Computed values

At the LDA level, PbSn4SeTe4 in I4/mmm (+1% biaxial strain in the (001) plane) shows a V/N of 30.4 Å³/atom.